crystal & system & method & remark & result \\
\hline
W(CO)$_6$ adsorbed on amorphous HfO$_2$ (F: 6.7 nm⁻²) & undissociated, 0.84 molecules/nm² & rev-vdW-DF2//r2SCAN+rVV10 & not checked against measurements; one small patch, and a learned potential made the glass; the surface is metastable, as it has a lower form & adsorption energy (negative if bound) -0.72 eV \\
wet-etch step in which HF in water breaks the Si-Ge bond of the SiGe cluster model SiF$_3$-Ge(GeH$_3$)$_3$ & 3 extra explicit H2O, [etchant] = 1 M, associative pathway & LC-ωPBE-D3(BJ)/SMD//B3LYP-D4 & this method missed its lab check; in ωB97M-V/SMD it lies below a neighboring minimum, so is no barrier from that side & Gibbs energy of the first transition state relative to the separated reactants (Si-F forms and H transfer, 25 °C) 32.4 kJ/mol \\